Computed values

Compound & Symmetry & System & Functional & Remark & Result & experiment \\
\hline
Mn2Fe2Co & Cm & +3.6% biaxial strain in the (001) plane, other dimensions held & r2SCAN meta-GGA & - & density of states within about 0.2 eV of the Fermi level 1.085 states/eV per atom; spin polarisation near the Fermi level -17.19 %; largest spin moment on one atom 2.902 μB & - \\
CoFe$_{2}$Mn & R$\bar{3}$m, no. 166 & uniaxial [11$\bar{2}$0] strain of -1% & GGA-PBE & doubtful & density of states within about 0.2 eV of the Fermi level 1.334 states/eV per atom; mean Fermi velocity 2.809 10⁵ m/s; spin polarisation near the Fermi level -11.01 %; largest spin moment on one atom 1.800 μB; energy relative to the unstrained cell 0.735 meV/atom; uniaxial stress, positive in tension -2.332 GPa & - \\
RbLi4La & P6/mmm & -3% uniaxial strain along [0001] & r2SCAN+rVV10 & - & density of states within about 0.2 eV of the Fermi level 0.815 states/eV per atom; energy relative to the unstrained cell 1.229 meV/atom; uniaxial stress, positive in tension -0.377 GPa & - \\
ReTiSe$_{4}$ & - & nanosheet & vdW-DF2 & - & density of states within about 0.2 eV of the Fermi level 0.392 states/eV per atom & - \\
CaCu5-type LaNi5 & P6/mmm & - & GGA-PBEsol & doubtful: the average over energy may be far from the value at the Fermi level itself, and can even change the other way & density of states within about 0.2 eV of the Fermi level 1.065 states/eV per atom & - \\
Ru$_{2}$TiSrSi$_{2}$ & P4mm, no. 99 & - & GGA-PBE & - & density of states within about 0.2 eV of the Fermi level 0.680 states/eV per atom & - \\
LaPt$_{2}$GeGa & Pmm2, no. 25 & - & DFT-LDA & - & density of states within about 0.2 eV of the Fermi level 0.548 states/eV per atom & - \\
δ1-molybdenum mononitride & - & - & WC & - & density of states within about 0.2 eV of the Fermi level 0.559 states/eV per atom; mean Fermi velocity 6.139 10⁵ m/s & - \\
gamma-molybdenum monocarbide & P$\bar{6}$m2, no. 187 & - & GGA-PBE & - & density of states within about 0.2 eV of the Fermi level 0.216 states/eV per atom; mean Fermi velocity 5.515 10⁵ m/s & - \\
Cr2SeTe & Pmn21 & +0.8% uniaxial strain along [100] & GGA-PBEsol & - & density of states within about 0.2 eV of the Fermi level 0.691 states/eV per atom; largest spin moment on one atom 3.260 μB; energy relative to the unstrained cell 0.211 meV/atom; uniaxial stress, positive in tension 0.364 GPa & - \\
SnAuMgAg & F$\bar{4}$3m, no. 216 & P = 3 GPa & GGA-PBEsol & - & density of states within about 0.2 eV of the Fermi level 0.294 states/eV per atom; mean Fermi velocity 8.821 10⁵ m/s & - \\
W$_{2}$Ta$_{2}$HfC$_{5}$ & Imm2, no. 44 & - & r2SCAN meta-GGA & - & density of states within about 0.2 eV of the Fermi level 0.385 states/eV per atom & - \\
In$_{3}$La & Pm$\bar{3}$m, no. 221 & - & GGA-PBEsol & - & density of states within about 0.2 eV of the Fermi level 0.527 states/eV per atom; shear modulus (Hill average) 32.96 GPa; Young's modulus (Hill average) 83.27 GPa; elastic constant C11 97.56 GPa; elastic constant C12 39.06 GPa; elastic constant C44 35.70 GPa & - \\
Ni3Cu3Al2 & R-3m & - & GGA-PBE & - & density of states within about 0.2 eV of the Fermi level 0.497 states/eV per atom & - \\
TiSe (titanium monoselenide) & P6$_{3}$/mmc, no. 194 & +2.4% (0001) biaxial strain & WC & - & density of states within about 0.2 eV of the Fermi level 0.716 states/eV per atom; mean Fermi velocity 2.534 10⁵ m/s & - \\
Ti$_{3}$SSe$_{5}$ & P3m1, no. 156 & - & GGA-PBEsol & - & density of states within about 0.2 eV of the Fermi level 0.297 states/eV per atom & - \\
RuWO$_{4}$ & Cmmm, no. 65 & P = 8 GPa & WC & - & density of states within about 0.2 eV of the Fermi level 0.428 states/eV per atom & - \\
CoFe & Cmmm & - & GGA-PBEsol & - & density of states within about 0.2 eV of the Fermi level 0.907 states/eV per atom; spin polarisation near the Fermi level -64.21 %; largest spin moment on one atom 2.520 μB; energy relative to the I41/amd structure -53.17 meV/atom & CoFe (Pm-3m): ordered moment = 2.9 μB (for Fe, ordered alloy, neutron diffraction and magnetometer) \\
NbScS$_{4}$ & P2/m, no. 10 & - & GGA-PBEsol & - & density of states within about 0.2 eV of the Fermi level 0.141 states/eV per atom & - \\
AuFeSi$_{2}$ & Pmn2$_{1}$, no. 31 & - & r2SCAN meta-GGA & - & density of states within about 0.2 eV of the Fermi level 0.216 states/eV per atom; spin polarisation near the Fermi level 46.14 %; largest spin moment on one atom 1.361 μB & - \\
Mn6InGaC2 & Fm-3m & no spin & r2SCAN meta-GGA & - & density of states within about 0.2 eV of the Fermi level 1.645 states/eV per atom; energy relative to the ferromagnetic start 746.2 meV per Mn atom & - \\
WMo2N3 & P-6m2 & - & GGA-PBE & - & density of states within about 0.2 eV of the Fermi level 0.545 states/eV per atom & - \\
tetragonal Nb$_{4}$N$_{3}$ & - & -0.8% (001) biaxial strain & GGA-PBE & - & density of states within about 0.2 eV of the Fermi level 0.377 states/eV per atom & - \\
Zn$_{2}$Co$_{3}$Fe$_{3}$C$_{2}$ & P4mm, no. 99 & - & GGA-PBEsol & - & density of states within about 0.2 eV of the Fermi level 0.735 states/eV per atom; spin polarisation near the Fermi level -69.32 %; largest spin moment on one atom 1.417 μB & - \\